First-principles data

1. Co3InSnS2 (cobalt indium tin sulfide) (R-3m), (01-12) slab, no spin: r2SCAN+rVV10 (remark: may be polar) surface energy per unit area 1.42 J/m²